At the r2SCAN+rVV10 level, CuRuBr6 in C2/m shows a hole mass (at 13° from the normal to the ab plane) of 5.9 m_e, a hole mass (at 13° from a) of 6.6 m_e and a hole mass (along b) of 7.1 m_e.

At the r2SCAN+rVV10 level, Ho2SiAt2 in R-3m, rhombohedral shows a hole mass (in the ab plane) of 0.46 m_e and a hole mass (along c) of 4.3 m_e.

According to r2SCAN+U, Ba3NiRuSbO9 in P-3m1, trigonal has a hole mass (in the ab plane) of 3.8 m_e.

At the r2SCAN+rVV10 level, the rubidium holmium thulium selenide Rb4HoTm3Se8 in R-3m, rhombohedral shows a hole mass (in the ab plane) of 0.49 m_e and a hole mass (along c) of 3.6 m_e.

According to DFT-r2SCAN, DyErO2Te in P2_1/m, monoclinic has a hole mass (along b) of 0.21 m_e, a hole mass (at 7° from the normal to the ab plane) of 1.9 m_e and a hole mass (at 7° from a) of 10 m_e.

According to r2SCAN+rVV10, Rb2PdBr3F in Amm2 has a hole mass (along a) of 1.5 m_e, a hole mass (along b) of 23 m_e and a hole mass (along c) of 45 m_e.

According to r2SCAN+rVV10, SrAg2SiSe4 in I222 has a hole mass (along a) of 0.26 m_e, a hole mass (along b) of 0.32 m_e and a hole mass (along c) of 0.66 m_e.

At the r2SCAN+U+rVV10 level, V3OF11 in P1 shows a hole mass (at 20° from [01−1]) of 44 m_e.

According to DFT-r2SCAN, PbFCl-type PrOCl in P4/nmm has a hole mass (in the ab plane) of 2.0 m_e and a hole mass (along c) of 8.5 m_e.

At the DFT-r2SCAN level, the rubidium indium oxide Rb3InO3 in C2/m, monoclinic shows a hole mass (at 14° from the normal to the bc plane) of 11 m_e and a hole mass (at 14° from c) of 20 m_e.

At the r2SCAN+rVV10 level, the sodium cerium copper chloride Na2CeCuCl8 in P-1, triclinic shows a hole mass (at 18° from the normal to the ac plane) of 8.4 m_e, a hole mass (normal to the ab plane) of 20 m_e and a hole mass (at 17° from a) of 29 m_e.

At the r2SCAN+rVV10 level, the cesium rubidium lanthanum chloride Cs2RbLaCl6 in C2/m, monoclinic shows a hole mass (normal to the ab plane) of 5.5 m_e, a hole mass (along b) of 7.2 m_e and a hole mass (along a) of 7.9 m_e.

At the DFT-r2SCAN level, Rb2CeAs2O6 in P-3m1, trigonal shows a hole mass (in the ab plane) of 3.4 m_e and a hole mass (along c) of 1.8 m_e.

At the r2SCAN+rVV10 level, the rubidium beryllium scandium chloride RbBe2ScCl8 in R-3, rhombohedral shows a hole mass (in the ab plane) of 4.0 m_e.

At the r2SCAN+rVV10 level, the gold aluminum telluride AuAlTe2 in I-42m, tetragonal shows a hole mass (in the ab plane) of 0.33 m_e and a hole mass (along c) of 1.7 m_e.

At the r2SCAN+rVV10 level, Cs3Bi7Se12 in Cm shows a hole mass (along b) of 0.25 m_e, a hole mass (along c) of 0.41 m_e and a hole mass (normal to the bc plane) of 14 m_e.